the gas-phase ligand exchange Si(CH3)4 + GeH4 → SiH(CH3)3 + GeH3CH3 was studied in ωB97X-D3(BJ), where its Si–C bond distance (reacting bond, first reactant) equals 1.88 angstrom, its Si–C Mayer bond order in the first reactant (reacting bond) equals 1.12, its Si Hirshfeld charge (first reactant) equals 0.39 e, its Ge–H bond length (reacting bond, second reactant) equals 1.53 angstrom, its Mayer bond order in reactant 2 of the Ge–H bond involved in the reaction equals 0.96 and its net atomic charge of Ge in the second reactant from Hirshfeld analysis equals 0.24 e.
the gas-phase reaction MoH2Cp2 + Si(NH2)(OSiH3)3 → MoH2(NH2)Cp + Si(OSiH3)3(cyclo[CHCHCHCHCH]) (second reactant: a molecular model of an amino group on oxide; surface modeled: silicon oxynitride) was studied in ωB97X-D3(BJ), where its length of the newly formed Si–C bond in the second product equals 1.87 angstrom, its Mayer bond index for the Si-C bond formed in the second product equals 0.98 and its Hirshfeld (stockholder) charge on the reaction-centre Si of the second product equals 0.56 e.
the transition state of the gas-phase protolysis Si(CH3)2(N(CH3)2)(OCH3) + CH3OH → Si(CH3)(N(CH3)2)(OCH3)2 + CH4 (on the singlet surface) was studied in ωB97X-D3(BJ), where its breaking Si–C bond length equals 2.24 angstrom, its Mayer bond index of the breaking Si···C bond equals 0.69, its breaking H–O bond length equals 1.09 angstrom, its Mayer bond index of the breaking H···O bond equals 0.60, its length of the forming Si–O bond equals 1.88 angstrom and its Mayer bond index for the forming Si-O bond equals 0.61.
Within B3LYP-D4/C-PCM, the second transition state in the aqueous oxidation of the Si-C bond of SiF3-CH2SiH3 (a cluster model of SiC or SiCO) by peracetic acid (3 further explicit waters, etchant at 1 mol/L, multistep oxidation; at this point: C-O forms, Si-C breaks and O-O breaks) is found to have a Si(central)–C(leaving) bond length of 2.012 angstrom and an imag. freq. (abs. value) of 568 1/cm.